Relaxed structures from a DFT study of Ta(NtBu)(NEt2)3 adsorbed on bare hexagonal La2O3(0001)

They can include metastable forms and reference structures, such as a clean host or a free molecule. Learned potentials proposed many of the starting structures, and made any amorphous part.

A slab (C16H39La48N4O72Ta), relaxed in r2SCAN+rVV10 with the first 60 atoms held:
180
Lattice="13.6092 0 0 -6.8046 11.7859 0 0 0 34" pbc="T T F"
O 4.538 0 5
O 11.342 0 5
O 1.135 1.964 5
O 7.94 1.964 5
O -2.267 3.928 5
O 4.538 3.928 5
O 1.135 5.893 5
O 7.94 5.893 5
O -2.267 7.857 5
O 4.538 7.857 5
O -5.669 9.821 5
O 1.135 9.821 5
La 2.269 0 5.603
La 9.074 0 5.603
La -1.133 1.965 5.603
La 5.672 1.965 5.603
La 2.269 3.929 5.603
La 9.074 3.929 5.603
La -1.133 5.893 5.603
La 5.672 5.893 5.603
La -4.535 7.858 5.603
La 2.269 7.858 5.603
La -1.133 9.822 5.603
La 5.672 9.822 5.603
O 0.002 -0.001 7.106
O 6.807 -0.001 7.106
O 3.404 1.963 7.106
O 10.209 1.963 7.106
O 0.002 3.927 7.106
O 6.806 3.927 7.106
O -3.401 5.892 7.106
O 3.404 5.892 7.106
O 0.002 7.856 7.106
O 6.806 7.856 7.106
O -3.401 9.82 7.106
O 3.404 9.82 7.106
La 4.542 0 8.585
La 11.347 0 8.585
La 1.14 1.965 8.585
La 7.944 1.965 8.585
La -2.263 3.929 8.585
La 4.542 3.929 8.585
La 1.14 5.893 8.585
La 7.944 5.893 8.585
La -2.263 7.858 8.585
La 4.542 7.858 8.585
La -5.665 9.822 8.585
La 1.14 9.822 8.585
O 2.273 0 9.241
O 9.078 0 9.241
O -1.129 1.965 9.241
O 5.676 1.965 9.241
O 2.273 3.929 9.241
O 9.078 3.929 9.241
O -1.129 5.893 9.241
O 5.676 5.893 9.241
O -4.531 7.858 9.241
O 2.273 7.858 9.241
O -1.129 9.822 9.241
O 5.676 9.822 9.241
O 1.155 2.024 11.008
O 7.961 1.985 10.998
O 11.323 3.94 10.983
O 1.161 5.84 11.037
O 7.959 5.874 10.991
O 4.576 7.905 11.026
O 1.089 9.828 11.034
O 7.889 9.802 11.011
O -2.229 11.742 11
O 4.507 3.946 11.106
O -2.226 7.874 11.136
O 4.528 11.745 11.134
La 2.271 0.002 11.654
La 9.015 -0.001 11.69
La 5.679 1.942 11.664
La -1.123 1.989 11.667
La 2.258 3.917 11.743
La 9.085 3.932 11.669
La -1.101 5.847 11.686
La 5.696 5.932 11.673
La 2.277 7.854 11.716
La 9.059 7.854 11.672
La 5.697 9.811 11.734
La -1.125 9.856 11.749
O 0.155 0.212 13.111
O 6.853 0.188 13.108
O 3.506 1.726 13.114
O -0.216 3.905 13.146
O -3.649 9.864 13.127
O 10.223 1.989 13.182
O 6.787 3.949 13.206
O -3.393 5.888 13.195
O 3.534 6.149 13.247
O 6.905 7.68 13.153
O 0.246 7.66 13.292
O 3.135 9.695 13.281
La 4.484 0.105 14.638
La 11.273 0.062 14.553
La 1.068 1.859 14.634
La 4.632 3.974 14.579
La -2.283 7.753 14.576
La 7.905 1.991 14.672
O 2.278 3.864 14.686
La 11.33 3.894 14.696
La 7.964 5.895 14.697
La 4.598 7.842 14.704
La -5.54 9.821 14.654
O -1.166 9.825 14.684
O 5.728 9.878 14.681
La 1.096 5.878 14.771
La 1.16 9.813 14.781
O 9.053 0.043 15.247
O 12.435 1.896 15.336
O 5.64 2.031 15.328
O 9.067 3.921 15.303
O -1.179 5.881 15.334
O -4.469 7.846 15.326
O 2.275 0.004 15.416
O 5.713 5.885 15.387
O 2.368 7.815 15.693
H 3.342 5.402 16.471
H -0.329 11.407 16.587
H 6.727 8.203 16.688
H -0.057 3.853 16.845
H -1.634 9.277 16.813
H 5.18 10.564 16.9
H 3.412 10.726 16.933
H 2.405 3.159 17.118
N 1.594 5.936 17.445
C 2.897 5.248 17.468
C 4.276 10.353 17.495
N 4.129 8.9 17.626
H 4.045 3.45 17.713
Ta 2.244 7.983 17.686
C 6.643 8.566 17.717
N 0.935 9.27 17.659
H 6.885 9.633 17.737
C -0.229 11.42 17.676
C 2.999 3.765 17.801
H 7.501 0.167 17.906
C -0.079 4.064 17.918
H -0.368 6.165 17.941
C -1.502 9.272 17.897
H 5.731 0.2 18.079
H 3.616 5.755 18.137
H -1.122 3.978 18.237
C 0.432 5.473 18.218
H 5.127 7.181 18.247
C -0.189 9.995 18.236
H 7.411 8.043 18.291
H -1.474 8.244 18.264
C 5.267 8.263 18.3
H -2.36 9.78 18.347
H 0.481 3.279 18.423
H 11.413 0.42 18.531
H 2.684 3.55 18.823
C 4.377 11.167 18.783
H 0.562 5.582 19.302
H 3.441 11.156 19.341
H 5.29 8.512 19.37
H 5.17 10.802 19.439
N 2.514 7.457 19.682
H 2.433 5.379 19.804
C -0.091 10.086 19.759
H 2.437 9.506 19.994
H 4.856 5.907 20.078
H 0.774 10.674 20.067
H -0.007 9.086 20.183
H -0.986 10.564 20.166
C 2.724 6.222 20.422
C 2.764 8.623 20.538
H 3.841 8.768 20.71
C 4.155 5.988 20.911
H 2.053 6.186 21.291
H 4.204 5.06 21.486
H 4.501 6.796 21.558
H 1.028 8.318 21.827
C 2.078 8.604 21.903
H 2.127 9.6 22.349
H 2.563 7.913 22.594

A slab (C16H39La48N4O72Ta), relaxed in r2SCAN+rVV10 with the first 60 atoms held:
180
Lattice="13.6092 0 0 -6.8046 11.7859 0 0 0 34" pbc="T T F"
O 4.538 0 5
O 11.342 0 5
O 1.135 1.964 5
O 7.94 1.964 5
O -2.267 3.928 5
O 4.538 3.928 5
O 1.135 5.893 5
O 7.94 5.893 5
O -2.267 7.857 5
O 4.538 7.857 5
O -5.669 9.821 5
O 1.135 9.821 5
La 2.269 0 5.603
La 9.074 0 5.603
La -1.133 1.965 5.603
La 5.672 1.965 5.603
La 2.269 3.929 5.603
La 9.074 3.929 5.603
La -1.133 5.893 5.603
La 5.672 5.893 5.603
La -4.535 7.858 5.603
La 2.269 7.858 5.603
La -1.133 9.822 5.603
La 5.672 9.822 5.603
O 0.002 -0.001 7.106
O 6.807 -0.001 7.106
O 3.404 1.963 7.106
O 10.209 1.963 7.106
O 0.002 3.927 7.106
O 6.806 3.927 7.106
O -3.401 5.892 7.106
O 3.404 5.892 7.106
O 0.002 7.856 7.106
O 6.806 7.856 7.106
O -3.401 9.82 7.106
O 3.404 9.82 7.106
La 4.542 0 8.585
La 11.347 0 8.585
La 1.14 1.965 8.585
La 7.944 1.965 8.585
La -2.263 3.929 8.585
La 4.542 3.929 8.585
La 1.14 5.893 8.585
La 7.944 5.893 8.585
La -2.263 7.858 8.585
La 4.542 7.858 8.585
La -5.665 9.822 8.585
La 1.14 9.822 8.585
O 2.273 0 9.241
O 9.078 0 9.241
O -1.129 1.965 9.241
O 5.676 1.965 9.241
O 2.273 3.929 9.241
O 9.078 3.929 9.241
O -1.129 5.893 9.241
O 5.676 5.893 9.241
O -4.531 7.858 9.241
O 2.273 7.858 9.241
O -1.129 9.822 9.241
O 5.676 9.822 9.241
O 4.563 0.002 10.974
O 11.348 0.046 10.998
O 7.943 1.96 10.992
O 4.541 3.918 11.002
O 11.351 3.883 11
O 1.169 5.912 11.039
O 4.496 7.849 10.992
O -2.309 7.872 11.033
O -5.63 9.796 11.011
O 1.117 2.004 11.13
O 7.982 5.911 11.123
O 1.128 9.775 11.153
La 9.086 0.012 11.672
La 5.679 1.958 11.668
La 12.449 1.961 11.7
La 9.104 3.889 11.674
La 2.308 3.978 11.705
La -1.139 5.884 11.72
La 5.657 5.904 11.668
La 2.308 7.819 11.735
La -4.526 7.894 11.738
La -1.192 9.824 11.694
La 5.674 9.825 11.652
La -4.504 11.778 11.665
O 10.107 1.957 13.142
O 3.534 5.82 13.095
O 6.595 7.921 13.104
O -3.342 10.011 13.107
O 3.556 9.963 13.123
O 6.859 11.618 13.132
O 6.798 0.045 13.178
O 3.48 1.915 13.151
O 6.816 3.891 13.184
O -3.21 5.703 13.25
O -0.097 4.141 13.28
O -0.262 7.673 13.331
La 1.165 1.962 14.543
La 7.952 5.806 14.547
La 4.647 7.862 14.626
La -5.719 9.919 14.615
La 1.088 9.868 14.555
La 4.496 11.688 14.649
La 4.518 0.037 14.674
La 7.924 1.942 14.685
La 4.58 3.934 14.656
La 11.334 3.889 14.701
O 9.046 7.88 14.745
La 1.097 5.891 14.831
La -2.244 7.843 14.809
O 2.291 7.906 14.841
O 12.496 1.881 14.962
O 2.278 3.881 15.132
O 5.765 5.883 15.249
O 2.236 0.06 15.293
O 5.672 1.98 15.332
O 9.053 3.905 15.319
O -1.109 9.853 15.251
O 2.235 11.735 15.293
O 5.688 9.813 15.394
O -1.229 5.824 15.763
H 3.293 6.348 16.359
H 10.633 1.907 16.641
H -3.504 9.683 16.556
H 9.105 5.712 16.964
H 8.503 7.391 17.064
H -0.497 2.028 17.226
H 3.238 4.809 17.231
C 3.319 5.891 17.351
H 2.354 8.431 17.438
H 0.661 3.325 17.501
N 0.883 6.193 17.514
C 8.861 6.539 17.642
H -1.245 9.206 17.571
C -3.311 9.76 17.63
C 10.584 1.965 17.729
N -2.355 7.444 17.744
H 10.217 4.053 17.846
Ta -0.922 5.852 17.803
H 4.285 6.135 17.798
H -3.086 10.809 17.842
C -0.237 2.848 17.909
N -1.311 3.85 17.878
H 9.557 1.742 18.022
H 11.225 1.18 18.136
C -2.158 8.863 18.064
H -4.242 9.515 18.148
C 10.96 3.351 18.241
C 2.16 6.419 18.2
H 8.059 6.184 18.296
C 2.368 7.925 18.407
C -3.52 6.893 18.468
H 3.328 8.125 18.892
H -3.219 5.985 19.015
H 1.576 8.343 19.028
H -2.028 9.014 19.144
H 0.85 1.485 19.171
C 0.094 2.268 19.28
H 10.817 3.343 19.331
H -3.811 7.589 19.264
H 2.121 4.605 19.376
C 2.256 5.678 19.536
H -0.411 7.998 19.706
H -0.781 1.817 19.754
N -0.933 5.994 19.881
H 0.487 3.031 19.951
H 3.244 5.836 19.978
H 1.5 6.012 20.234
H -1.44 4.051 20.372
C -0.624 7.279 20.499
C -1.312 5.002 20.878
H -2.669 7.901 20.96
H 0.309 7.218 21.082
H -2.292 5.25 21.321
C -1.689 7.858 21.433
H 0.663 4.493 21.647
H -1.408 8.872 21.725
C -0.319 4.787 22.021
H -1.789 7.27 22.346
H -0.187 5.677 22.638
H -0.685 3.99 22.671

A slab (C16H39La48N4O72Ta), relaxed in r2SCAN+rVV10 with the first 60 atoms held:
180
Lattice="13.6092 0 0 -6.8046 11.7859 0 0 0 34" pbc="T T F"
O 4.538 0 5
O 11.342 0 5
O 1.135 1.964 5
O 7.94 1.964 5
O -2.267 3.928 5
O 4.538 3.928 5
O 1.135 5.893 5
O 7.94 5.893 5
O -2.267 7.857 5
O 4.538 7.857 5
O -5.669 9.821 5
O 1.135 9.821 5
La 2.269 0 5.603
La 9.074 0 5.603
La -1.133 1.965 5.603
La 5.672 1.965 5.603
La 2.269 3.929 5.603
La 9.074 3.929 5.603
La -1.133 5.893 5.603
La 5.672 5.893 5.603
La -4.535 7.858 5.603
La 2.269 7.858 5.603
La -1.133 9.822 5.603
La 5.672 9.822 5.603
O 0.002 -0.001 7.106
O 6.807 -0.001 7.106
O 3.404 1.963 7.106
O 10.209 1.963 7.106
O 0.002 3.927 7.106
O 6.806 3.927 7.106
O -3.401 5.892 7.106
O 3.404 5.892 7.106
O 0.002 7.856 7.106
O 6.806 7.856 7.106
O -3.401 9.82 7.106
O 3.404 9.82 7.106
La 4.542 0 8.585
La 11.347 0 8.585
La 1.14 1.965 8.585
La 7.944 1.965 8.585
La -2.263 3.929 8.585
La 4.542 3.929 8.585
La 1.14 5.893 8.585
La 7.944 5.893 8.585
La -2.263 7.858 8.585
La 4.542 7.858 8.585
La -5.665 9.822 8.585
La 1.14 9.822 8.585
O 2.273 0 9.241
O 9.078 0 9.241
O -1.129 1.965 9.241
O 5.676 1.965 9.241
O 2.273 3.929 9.241
O 9.078 3.929 9.241
O -1.129 5.893 9.241
O 5.676 5.893 9.241
O -4.531 7.858 9.241
O 2.273 7.858 9.241
O -1.129 9.822 9.241
O 5.676 9.822 9.241
O 1.165 1.966 10.973
O 7.94 2.003 10.99
O 4.548 3.936 11.007
O 1.141 5.882 10.995
O 7.936 5.852 10.989
O -2.228 7.864 11.041
O 1.091 9.824 10.979
O 7.905 9.832 11.047
O 4.559 11.762 11.025
O -2.284 3.972 11.127
O 4.596 7.878 11.125
O -2.284 11.734 11.16
La 2.201 0.006 11.696
La 9.06 0.001 11.659
La -1.103 1.958 11.666
La 5.684 1.971 11.672
La 2.274 3.926 11.666
La 9.042 3.928 11.686
La -1.081 5.935 11.706
La 5.702 5.863 11.679
La 9.074 7.836 11.716
La 2.259 7.877 11.666
La -1.089 9.776 11.731
La 5.682 9.868 11.754
O 6.921 0.146 13.124
O 0.031 0.19 13.064
O 10.218 1.838 13.145
O 0.099 3.88 13.121
O 0.159 7.808 13.081
O 3.159 9.854 13.114
O 3.41 2.017 13.175
O 6.751 3.919 13.156
O 3.387 5.902 13.197
O 10.056 6.053 13.277
O 7.046 7.665 13.286
O -3.615 9.554 13.364
La 4.511 0.046 14.541
La 11.338 3.929 14.523
La 11.287 0.093 14.616
La 1.115 1.999 14.649
La 1.174 5.891 14.65
La 4.506 7.762 14.592
La 7.914 1.892 14.658
La 4.519 3.894 14.686
La 7.927 5.861 14.705
La 1.228 9.811 14.656
O 5.62 9.83 14.697
La -2.325 7.879 14.829
La 7.957 9.754 14.81
O -1.098 9.863 14.887
O 9.103 3.852 15.099
O -1.124 5.857 15.077
O 2.253 0.005 15.183
O -1.166 2.032 15.242
O 5.642 1.918 15.308
O 2.272 3.934 15.319
O 5.622 5.866 15.293
O 2.314 7.838 15.348
O 2.287 11.784 15.381
O 9.08 7.726 15.933
H 13.299 0.055 16.58
H -3.08 10.736 16.779
H 9.255 5.497 16.949
H 6.596 7.647 16.99
H 5.559 9.069 16.962
H 7.526 3.728 17.189
H -0.51 7.367 17.261
H -1.757 11.782 17.378
H 6.748 5.286 17.52
H -1.957 6.396 17.451
N -2.283 8.462 17.544
C 6.37 8.58 17.526
N 7.576 9.426 17.484
H -0.619 9.72 17.453
C -2.401 10.929 17.619
C 6.27 11.572 17.616
H 5.289 11.088 17.652
C -1.451 7.287 17.839
C 7.509 4.582 17.869
C 8.89 5.229 17.94
C -1.597 9.682 17.958
Ta -4.326 8.246 18.064
H -5.296 11.256 18.121
H 13 0.724 18.17
C 7.377 10.697 18.186
H 9.615 4.483 18.294
H -3.046 11.232 18.44
H 7.194 4.212 18.846
N 8.941 6.416 18.787
H 5.029 7.497 18.82
C 5.837 8.227 18.914
H -1.401 9.678 19.039
C -1.087 7.047 19.301
H 7.193 10.53 19.254
H -0.579 6.085 19.398
H 5.434 9.104 19.425
H 6.62 7.801 19.542
H -0.416 7.815 19.687
N -4.204 9.029 19.689
H -1.986 7.034 19.917
C 8.647 6.086 20.187
H 7.585 5.821 20.297
H -4.487 11.664 20.308
H 9.252 3.983 20.364
H -2.77 11.256 20.505
H 10.557 5.147 20.626
C 9.492 4.963 20.78
H 8.803 6.993 20.757
C -3.769 11.119 20.924
C -4.127 9.627 20.997
H 7.349 10.029 21.21
H -2.068 9.03 21.336
C -5.47 9.494 21.738
H 7.838 8.45 21.826
C -3.037 8.925 21.825
H 9.31 4.91 21.855
H -3.249 7.86 21.933
H -3.775 11.558 21.924
H -5.391 9.912 22.745
H -2.971 9.363 22.824

A slab (C16H39La48N4O72Ta), relaxed in r2SCAN+rVV10 with the first 60 atoms held:
180
Lattice="13.6092 0 0 -6.8046 11.7859 0 0 0 34" pbc="T T F"
O 4.538 0 5
O 11.342 0 5
O 1.135 1.964 5
O 7.94 1.964 5
O -2.267 3.928 5
O 4.538 3.928 5
O 1.135 5.893 5
O 7.94 5.893 5
O -2.267 7.857 5
O 4.538 7.857 5
O -5.669 9.821 5
O 1.135 9.821 5
La 2.269 0 5.603
La 9.074 0 5.603
La -1.133 1.965 5.603
La 5.672 1.965 5.603
La 2.269 3.929 5.603
La 9.074 3.929 5.603
La -1.133 5.893 5.603
La 5.672 5.893 5.603
La -4.535 7.858 5.603
La 2.269 7.858 5.603
La -1.133 9.822 5.603
La 5.672 9.822 5.603
O 0.002 -0.001 7.106
O 6.807 -0.001 7.106
O 3.404 1.963 7.106
O 10.209 1.963 7.106
O 0.002 3.927 7.106
O 6.806 3.927 7.106
O -3.401 5.892 7.106
O 3.404 5.892 7.106
O 0.002 7.856 7.106
O 6.806 7.856 7.106
O -3.401 9.82 7.106
O 3.404 9.82 7.106
La 4.542 0 8.585
La 11.347 0 8.585
La 1.14 1.965 8.585
La 7.944 1.965 8.585
La -2.263 3.929 8.585
La 4.542 3.929 8.585
La 1.14 5.893 8.585
La 7.944 5.893 8.585
La -2.263 7.858 8.585
La 4.542 7.858 8.585
La -5.665 9.822 8.585
La 1.14 9.822 8.585
O 2.273 0 9.241
O 9.078 0 9.241
O -1.129 1.965 9.241
O 5.676 1.965 9.241
O 2.273 3.929 9.241
O 9.078 3.929 9.241
O -1.129 5.893 9.241
O 5.676 5.893 9.241
O -4.531 7.858 9.241
O 2.273 7.858 9.241
O -1.129 9.822 9.241
O 5.676 9.822 9.241
O 1.142 1.961 11.036
O 7.95 1.979 11.019
O -2.264 3.924 11.03
O 4.54 3.933 11.008
O 1.146 5.889 11.023
O 7.948 5.893 11.033
O -2.258 7.861 11.027
O 4.533 7.859 11.025
O 1.132 9.819 11.037
O 7.937 9.819 11.023
O -2.26 11.785 11.03
O 4.539 11.784 11.01
La 9.076 0.007 11.678
La 5.678 1.973 11.678
La 12.477 1.953 11.677
La 2.283 3.928 11.68
La 9.081 3.933 11.684
La -1.124 5.894 11.685
La 5.672 5.894 11.678
La -4.525 7.864 11.69
La 2.268 7.854 11.685
La -1.136 9.822 11.695
La 5.67 9.825 11.68
La -4.529 11.774 11.685
O -3.424 9.826 13.126
O 6.838 0.056 13.158
O 10.22 1.934 13.163
O 3.44 1.985 13.159
O 0.009 3.924 13.174
O 6.777 3.94 13.167
O -3.374 5.895 13.159
O 3.428 5.878 13.171
O 0.019 7.823 13.162
O 6.78 7.849 13.173
O 3.4 9.844 13.173
O 6.777 11.772 13.152
La 1.126 1.986 14.639
La 4.532 0.031 14.655
La 7.931 1.942 14.663
La -2.26 3.919 14.652
La 4.547 3.934 14.679
La 1.145 5.889 14.679
La 7.934 5.89 14.659
La -2.258 7.841 14.672
La 4.563 7.852 14.67
La -5.675 9.834 14.664
La 1.16 9.818 14.658
La 4.536 11.783 14.674
O 2.257 0.026 15.215
O 9.069 3.914 15.233
O -4.529 7.856 15.224
O -1.131 9.842 15.165
O -1.126 1.961 15.28
O 5.674 1.967 15.307
O 2.274 3.923 15.283
O -1.128 5.883 15.277
O 5.687 5.895 15.324
O 2.297 7.855 15.264
O 5.675 9.822 15.291
O 2.266 11.778 15.313
H 0.264 7.953 16.973
H 9.341 5.492 17.183
H -4.792 9.226 17.229
H -2.512 10.53 17.195
H 10.434 3.56 17.398
H -1.685 4.549 17.372
H 1.806 6.431 17.529
H 0.435 5.287 17.569
H 1.335 10.154 17.636
H -0.861 9.103 17.668
H -5.515 10.793 17.744
H 3.475 0.199 17.835
C -0.012 8.468 17.91
C 11.313 3.868 17.975
H 7.053 5.085 18.075
H 8.726 6.884 18.075
C -5.055 9.86 18.083
C -2.835 11.048 18.104
H -1.712 2.974 18.196
C 1.212 5.769 18.169
C 9.064 5.853 18.187
C 1.163 9.338 18.348
H 2.095 8.773 18.421
H 1.883 4.995 18.545
H 8.203 3.922 18.726
C 7.933 4.98 18.715
H 7.831 9.308 18.688
H -1.941 11.269 18.692
N -0.452 7.496 18.901
C -3.779 10.131 18.895
N -3.36 5.879 19.035
N -3.119 8.88 19.131
C 10.889 4.584 19.251
C 0.581 6.553 19.318
H 0.957 9.799 19.317
H 7.656 5.276 19.73
Ta -2.289 7.408 19.696
H 10.236 3.931 19.847
H -1.829 4.744 19.878
H 1.375 7.074 19.875
H 0.139 5.851 20.035
H -4.684 11.735 20.057
C -4.147 10.797 20.225
H -4.782 10.131 20.812
H -3.246 11.012 20.804
H -1.117 9.742 20.974
N -2.198 7.315 21.708
H 0.15 8.74 21.692
H -3.009 5.392 21.814
C -0.752 9.314 21.912
H 8.683 6.98 22.004
C -2.928 6.285 22.441
C -1.808 8.433 22.558
H -0.488 10.141 22.574
H -2.677 9.053 22.825
C 9.279 6.702 22.877
H -2.341 5.992 23.324
H 8.775 5.88 23.391
H -1.413 8.033 23.504
H -4.303 7.554 23.556

The free adsorbate (C16H39N4Ta), relaxed in r2SCAN+rVV10:
60
C16H39N4Ta
Ta 0.064 -0.06 0.002
C -2.93 1.986 -1.653
C -2.447 1.921 -0.199
C -2.013 3.317 0.264
C -3.578 1.407 0.7
N -1.33 1.028 -0.112
H -2.126 2.34 -2.302
H -3.782 2.664 -1.752
H -3.232 0.994 -1.994
H -2.845 4.023 0.214
H -1.203 3.688 -0.366
H -1.652 3.276 1.293
H -3.239 1.351 1.736
H -3.883 0.407 0.386
H -4.446 2.069 0.652
C -1.499 -2.15 -2.95
C -1.702 -2.187 -1.439
N -0.492 -1.845 -0.701
C 0.403 -2.977 -0.484
C 0.018 -3.828 0.721
H -0.707 -2.834 -3.262
H -1.216 -1.143 -3.264
H -2.414 -2.434 -3.476
H -2.055 -3.183 -1.138
H -2.486 -1.479 -1.162
H 1.431 -2.61 -0.344
H 0.448 -3.599 -1.389
H 0.04 -3.222 1.628
H 0.702 -4.671 0.843
H -0.992 -4.227 0.611
C 2.685 -0.779 -2.717
C 2.714 -0.084 -1.36
N 1.53 0.727 -1.102
C 1.59 2.059 -1.693
C 2.275 3.073 -0.784
H 3.589 -1.371 -2.876
H 2.61 -0.052 -3.527
H 1.817 -1.439 -2.778
H 3.619 0.533 -1.27
H 2.814 -0.848 -0.575
H 2.111 2.016 -2.659
H 0.571 2.391 -1.903
H 3.293 2.762 -0.538
H 2.33 4.055 -1.261
H 1.718 3.171 0.15
C -1.037 -0.802 3.694
C -0.164 0.291 3.088
N 0.588 -0.172 1.927
C 1.861 -0.798 2.264
C 2.988 0.207 2.479
H -0.44 -1.665 3.996
H -1.773 -1.14 2.962
H -1.568 -0.437 4.577
H 0.527 0.678 3.85
H -0.793 1.129 2.781
H 1.743 -1.431 3.156
H 2.154 -1.492 1.464
H 3.922 -0.297 2.739
H 3.145 0.79 1.57
H 2.743 0.902 3.284
